DFT results

| compound | space group | functional | splitting of the top two valence bands [eV] |
|---|---|---|---|
| orthorhombic SrP8N14 | No. 63 | DFT-r2SCAN | 0.00 |
| orthorhombic SrAlO(BO3) | No. 56 | DFT-r2SCAN | 0.00 |
| hexagonal Rb5CuP2 | No. 194 | r2SCAN+rVV10 | 0.00 |
| K6Ge2O7 | P21/c | DFT-r2SCAN | 0.00 |
| rhombohedral Tl3(B12H12)Cl | No. 166 | DFT-r2SCAN | 0.00 |
| monoclinic C5H5N5O5 | No. 15 | r2SCAN+rVV10 | 0.00 |
| MgAl2Se4 | I-4 | r2SCAN+rVV10 | 0.00 |
| orthorhombic YTa3O9 | No. 62 | DFT-r2SCAN | 0.05 |
| monoclinic Mg2CdTe3 | No. 9 | r2SCAN+rVV10 | 0.00 |
| monoclinic TlSnIF2 | No. 11 | r2SCAN+rVV10 | 0.33 |
| NdSmO2Se | P3m1 | DFT-r2SCAN | 0.00 |
| C5H4ClNO | Fdd2 | r2SCAN+rVV10 | 0.00 |